Calculated properties

We ran r2SCAN on Ge (Fd-3m) with As on 0.463% of the Ge sites (2.0×10²⁰ cm⁻³) (periodic array of neutral dopants, at the undoped r2SCAN lattice, no spin-orbit coupling, conduction band edge taken at L) (remark: not checked against measurements; the sampled k-points may miss some valleys) and found that its Fermi level above the conduction band edge (undoped host with as many electrons in jellium) is 0.211 eV.
When an O atom (bonded to 1 In, 1 Ga and 1 Zn; to 2 In, 1 Ga and 1 Zn without the defect; 2.63 Å from the defect) at an O vacancy holding two H (charge +2; as one H on metal and a hydroxyl; the missing O was bonded to 2 In and 2 Zn; nearest metals Zn at 1.9 Å, Zn at 2.0 Å, In at 2.3 Å, In at 2.7 Å and Ga at 3.5 Å) in a-InGaZnO4 at a low density of 5.24 g/cm³ is calculated with r2SCAN (remark: not checked against measurements; a learned potential made the glass; without the cell's charged background, about 0.2 eV higher per unit of positive charge; with the core hole its sign may differ), the initial-state O 1s binding-energy shift (relative to its element's mean in the defect-free film) is -0.01 eV and the initial-state O 1s binding-energy shift (relative to the same atom without the defect) is -0.51 eV.
We ran rev-vdW-DF2 on splitting of CCCC* into CCC* and C* on Al-terminated θ-CuAl2(001) (remark: this method missed its lab check; a much lower path may exist) and found that its activation barrier from the adsorbed reactant is 1.39 eV.
When rock salt ZnO with Na on 16.7% of the cation sites and Al on 16.7% of the cation sites (stress-free, one quasi-random Zn32Na8Al8O48 cell) is calculated with HSE06 on r2SCAN+rVV10 geometries (remark: this method missed its lab check), the calculated band gap (counting any defect levels) is 3.4 eV.
When the reaction O-H* + Zr(NMe2)4 → O-Zr(NMe2)3* + HNMe2 (Zr(NMe2)4 = tetrakis(dimethylamido)zirconium) at a full inhibitor layer of (dimethylamino)trimethylsilane (bound by SiMe3(NMe2) + H* → SiC3H9* + C2H7N; 3.0 per nm²) on hydroxylated monoclinic ZrO2(-111), with 4.5 bridging OH per nm² (1.33 nm² cell) is calculated with ωB97M-V//r2SCAN+rVV10 (remark: not checked against measurements), the reaction energy (from the separated reactants to the adsorbed products) is 2.41 eV and the reaction energy (from the separated reactants to the separated products) is 1.18 eV.
We ran r2SCAN on a Sb-on-Zn substitution in sphalerite ZnSe and found that its Bader charge of the Sb atom (defect charge +2) is 1.07 e, its Bader charge of the Sb atom (defect charge +1) is 1.01 e, its Bader charge of the Sb atom (defect charge 0) is 0.69 e and its Bader charge of the Sb atom (defect charge -1) is 0.43 e.
We ran r2SCAN on HSE06 geometries on C on O's site next to N on O's site in monoclinic HfO2 (P21/c) (charge +2, spin 1/2, on the O site with 3 Hf at a mean 2.08 Å and the O site with 3 Hf at a mean 2.08 Å, about C1 symmetry, nucleus: Hf with 6 O at 2.03 to 2.25 Å and 1 C at 2.38 Å, 2.38 Å from the atom with the most spin) and found that its net spin on the atom (in its Voronoi cell) is 0.047 electrons.
We ran r2SCAN ΔSCF on r2SCAN+rVV10 geometries on a Zr atom (in Cl2H2NZr; bonded to N and 2 Cl, and to 2 O of the surface) of the adsorbed product of the step O-ZrCl3* + NH3 → O-ZrCl2(NH2)* + HCl (earlier: ZrCl4 binds at O-H and loses Cl as HCl) on α-cristobalite SiO2(101) with 4.9 single silanols per nm² (coverage 0.61 per nm²) (remark: its lab check passed, but had no case like this; its calibration, in a metal, may not carry over; the product may have lower forms; less sure for a transition metal in a compound) and found that its core-level Zr 3d5/2 binding energy (from the vacuum level of the adsorbate-free surface, calibrated to one measured line) is 188.20 eV.